Compound	Symmetry	Case	Theory	Remark	Result	experimental value
CaGa2P2	R-3m	temperature: 300	Boltzmann equation in PET-MAD, on a structure that the potential relaxed and DFT didn't	-	Tr(κL)/3 at 300 K (BTE, ML interatomic potential) 9.70 W m-1 K-1; maximum directional lattice thermal conductivity κ_lat at T = 300 K (BTE with MLIP force constants) 9.92 W m-1 K-1; phonon thermal conductivity κph in the direction where it is lowest, from the Boltzmann equation with an ML potential at 300 K 9.27 W m-1 K-1; κph anisotropy ratio (max/min, 300 K, MLFF + BTE) 1.07; average isotopically pure lattice thermal conductivity at 300 K (BTE, machine-learning potential) 9.92 W m-1 K-1; average fractional linewidth Γ/ω at T = 300 K from the phonon BTE with an ML potential 1.00 %	-
Ru2TaIn	Fm-3m	temperature: 300	Boltzmann equation in PET-MAD, on a structure that the potential relaxed and DFT didn't	without scattering by electrons	Tr(κL)/3 at 300 K (BTE, ML interatomic potential) 19.52 W m-1 K-1; maximum directional lattice thermal conductivity κ_lat at T = 300 K (BTE with MLIP force constants) 19.52 W m-1 K-1; phonon thermal conductivity κph in the direction where it is lowest, from the Boltzmann equation with an ML potential at 300 K 19.52 W m-1 K-1; κph anisotropy ratio (max/min, 300 K, MLFF + BTE) 1.00; average isotopically pure lattice thermal conductivity at 300 K (BTE, machine-learning potential) 21.19 W m-1 K-1; lattice thermal conductivity along the a axis at 300 K from the Boltzmann transport equation with a machine learning interatomic potential 19.52 W m-1 K-1	-
ZnGa2GeN4	I-42m	temperature: 300	Boltzmann equation in PET-MAD, on a structure that the potential relaxed and DFT didn't	-	Tr(κL)/3 at 300 K (BTE, ML interatomic potential) 90.76 W m-1 K-1; maximum directional lattice thermal conductivity κ_lat at T = 300 K (BTE with MLIP force constants) 91.85 W m-1 K-1; phonon thermal conductivity κph in the direction where it is lowest, from the Boltzmann equation with an ML potential at 300 K 90.22 W m-1 K-1; κph anisotropy ratio (max/min, 300 K, MLFF + BTE) 1.02; average isotopically pure lattice thermal conductivity at 300 K (BTE, machine-learning potential) 101.59 W m-1 K-1; average fractional linewidth Γ/ω at T = 300 K from the phonon BTE with an ML potential 0.39 %	-
YBiSb2O8	P2/c	temperature: 300	Boltzmann equation in PET-MAD, on a structure that the potential relaxed and DFT didn't	-	Tr(κL)/3 at 300 K (BTE, ML interatomic potential) 4.75 W m-1 K-1; maximum directional lattice thermal conductivity κ_lat at T = 300 K (BTE with MLIP force constants) 6.50 W m-1 K-1; phonon thermal conductivity κph in the direction where it is lowest, from the Boltzmann equation with an ML potential at 300 K 3.37 W m-1 K-1; κph anisotropy ratio (max/min, 300 K, MLFF + BTE) 1.93; average isotopically pure lattice thermal conductivity at 300 K (BTE, machine-learning potential) 4.76 W m-1 K-1; average fractional linewidth Γ/ω at T = 300 K from the phonon BTE with an ML potential 1.78 %	-
Zn2SbI	Pna21	temperature: 300	Boltzmann equation in PET-MAD, on a structure that the potential relaxed and DFT didn't	-	Tr(κL)/3 at 300 K (BTE, ML interatomic potential) 0.64 W m-1 K-1; maximum directional lattice thermal conductivity κ_lat at T = 300 K (BTE with MLIP force constants) 0.71 W m-1 K-1; phonon thermal conductivity κph in the direction where it is lowest, from the Boltzmann equation with an ML potential at 300 K 0.59 W m-1 K-1; κph anisotropy ratio (max/min, 300 K, MLFF + BTE) 1.19; average isotopically pure lattice thermal conductivity at 300 K (BTE, machine-learning potential) 0.65 W m-1 K-1; average fractional linewidth Γ/ω at T = 300 K from the phonon BTE with an ML potential 7.10 %	-
Cs2NaAl3Te6	C2/c	temperature: 300	Boltzmann equation in PET-MAD, on a structure that the potential relaxed and DFT didn't	-	Tr(κL)/3 at 300 K (BTE, ML interatomic potential) 0.40 W m-1 K-1; maximum directional lattice thermal conductivity κ_lat at T = 300 K (BTE with MLIP force constants) 0.51 W m-1 K-1; phonon thermal conductivity κph in the direction where it is lowest, from the Boltzmann equation with an ML potential at 300 K 0.29 W m-1 K-1; κph anisotropy ratio (max/min, 300 K, MLFF + BTE) 1.79; average isotopically pure lattice thermal conductivity at 300 K (BTE, machine-learning potential) 0.41 W m-1 K-1; average fractional linewidth Γ/ω at T = 300 K from the phonon BTE with an ML potential 2.70 %	-
La2BiTh2O3NTe	Pm	temperature: 300	Boltzmann equation in PET-MAD, on a structure that the potential relaxed and DFT didn't	-	Tr(κL)/3 at 300 K (BTE, ML interatomic potential) 6.15 W m-1 K-1; maximum directional lattice thermal conductivity κ_lat at T = 300 K (BTE with MLIP force constants) 9.54 W m-1 K-1; phonon thermal conductivity κph in the direction where it is lowest, from the Boltzmann equation with an ML potential at 300 K 2.19 W m-1 K-1; κph anisotropy ratio (max/min, 300 K, MLFF + BTE) 4.35; average isotopically pure lattice thermal conductivity at 300 K (BTE, machine-learning potential) 6.20 W m-1 K-1; average fractional linewidth Γ/ω at T = 300 K from the phonon BTE with an ML potential 1.20 %	-
CsCuO2	Cmcm	temperature: 300	Boltzmann equation in PET-MAD, on a structure that the potential relaxed and DFT didn't	-	Tr(κL)/3 at 300 K (BTE, ML interatomic potential) 3.26 W m-1 K-1; maximum directional lattice thermal conductivity κ_lat at T = 300 K (BTE with MLIP force constants) 8.60 W m-1 K-1; phonon thermal conductivity κph in the direction where it is lowest, from the Boltzmann equation with an ML potential at 300 K 0.53 W m-1 K-1; κph anisotropy ratio (max/min, 300 K, MLFF + BTE) 16.07; average isotopically pure lattice thermal conductivity at 300 K (BTE, machine-learning potential) 3.37 W m-1 K-1; average fractional linewidth Γ/ω at T = 300 K from the phonon BTE with an ML potential 6.84 %	-
Bi2CuO4	P4/ncc	temperature: 300	Boltzmann equation in PET-OMat, on a structure that the potential relaxed and DFT didn't	-	Tr(κL)/3 at 300 K (BTE, ML interatomic potential) 3.35 W m-1 K-1; maximum directional lattice thermal conductivity κ_lat at T = 300 K (BTE with MLIP force constants) 3.72 W m-1 K-1; phonon thermal conductivity κph in the direction where it is lowest, from the Boltzmann equation with an ML potential at 300 K 3.17 W m-1 K-1; κph anisotropy ratio (max/min, 300 K, MLFF + BTE) 1.17; average isotopically pure lattice thermal conductivity at 300 K (BTE, machine-learning potential) 3.36 W m-1 K-1; average fractional linewidth Γ/ω at T = 300 K from the phonon BTE with an ML potential 3.30 %	-
magnesium titanate	R-3	temperature: 300	Boltzmann equation in PET-MAD, on a structure that the potential relaxed and DFT didn't	-	Tr(κL)/3 at 300 K (BTE, ML interatomic potential) 12.31 W m-1 K-1; maximum directional lattice thermal conductivity κ_lat at T = 300 K (BTE with MLIP force constants) 12.33 W m-1 K-1; phonon thermal conductivity κph in the direction where it is lowest, from the Boltzmann equation with an ML potential at 300 K 12.30 W m-1 K-1; κph anisotropy ratio (max/min, 300 K, MLFF + BTE) 1.00; average isotopically pure lattice thermal conductivity at 300 K (BTE, machine-learning potential) 12.45 W m-1 K-1; average fractional linewidth Γ/ω at T = 300 K from the phonon BTE with an ML potential 1.78 %	thermal conductivity 7.53 W/(m K) (commercial dielectric ceramic grade)
Zn2PdO3	P-4m2	temperature: 300	Boltzmann equation in PET-MAD, on a structure that the potential relaxed and DFT didn't	-	Tr(κL)/3 at 300 K (BTE, ML interatomic potential) 29.57 W m-1 K-1; maximum directional lattice thermal conductivity κ_lat at T = 300 K (BTE with MLIP force constants) 34.17 W m-1 K-1; phonon thermal conductivity κph in the direction where it is lowest, from the Boltzmann equation with an ML potential at 300 K 20.38 W m-1 K-1; κph anisotropy ratio (max/min, 300 K, MLFF + BTE) 1.68; average isotopically pure lattice thermal conductivity at 300 K (BTE, machine-learning potential) 32.29 W m-1 K-1; average fractional linewidth Γ/ω at T = 300 K from the phonon BTE with an ML potential 0.59 %	-
ZnAlAsSe	R3m	temperature: 300, grain: 20	Boltzmann equation in PET-MAD, on a structure that the potential relaxed and DFT didn't	-	Tr(κL)/3 at 300 K (BTE, ML interatomic potential) 19.05 W m-1 K-1; maximum directional lattice thermal conductivity κ_lat at T = 300 K (BTE with MLIP force constants) 20.04 W m-1 K-1; phonon thermal conductivity κph in the direction where it is lowest, from the Boltzmann equation with an ML potential at 300 K 17.06 W m-1 K-1; κph anisotropy ratio (max/min, 300 K, MLFF + BTE) 1.18; average isotopically pure lattice thermal conductivity at 300 K (BTE, machine-learning potential) 19.81 W m-1 K-1; average fractional linewidth Γ/ω at T = 300 K from the phonon BTE with an ML potential 0.69 %	-